Crystal	Space group	Case	Functional	Remark	Result	measured
monoclinic MnS2Zn	Cm	Al(Zn), 1 in every 8 substituted	LDA	doubtful: it includes the strain energy of another functional's geometry	substitution energy E_sub -0.29 eV	-
rhombohedral graphite (C)	R-3m	neutral C vacancy, 32-atom cell, from the pure elements	r²SCAN	doubtful: it includes the strain energy of another functional's geometry	E_form 8.26 eV	C (graphite, P63/mmc): vacancy formation energy = 7 eV (experimental estimate)
tetragonal O6PbSrTi2	P4mm	Bi(Ti) (site 2 of 2), dopant: Bi, 25%	WC	-	calculated largest gap near E_F 0.856 eV; calculated electronic gap between occupied and empty levels 0.000 eV	Pb0.5Sr0.5TiO3 (alloy): optical gap = 3.55 eV (film)
Hf2PtNiGe2	R3m	(11-20) surface, 8.4 Å film	GGA-PBEsol	-	VBM depth below vacuum 4.17 eV	-
tetragonal Au2CoSn	P4mm	-	GGA-PBEsol	-	total magnetic moment per atom 0.27 Bohr magnetons per atom	-
monoclinic AlGa5Sb6	Cm	-	PET-MAD-S 1.6 (machine-learned potential)	-	bulk modulus B_0 49 GPa	-
orthorhombic ordered W0.5Mo0.5O3	Pmc2_1	2D sheet, 1-layer slab	LDA	doubtful: it includes the strain energy of another functional's geometry	energy of cleavage 0.29 J m⁻²	-
orthorhombic MoO12Re3	Cmmm	H(O) (site 5 of 7), dopant: H, 8.33%	GGA-PBEsol	doubtful	average DOS within approximately ±0.4 eV of the Fermi level 0.308 states/eV per atom	-
rhombohedral BInP2 (11-20)	R3m	3.7 Å thick film	MACE-MPA-0 (machine-learned potential)	-	specific surface energy 0.17 J m⁻²	-
Se6Ti2Zr	-	2D sheet	r²SCAN	-	conduction band minimum below the vacuum level 5.38 eV	-
tetragonal ClLaO (101)	-	14.2 Å thick film	BLYP	-	calculated smallest valence-to-conduction band gap at the same k-point 3.998 eV	-
hexagonal C2CrSc (11-20)	P6_3/mmc	8.1 Å thick film	GGA-PBE	doubtful	specific surface energy 2.59 J m⁻²	-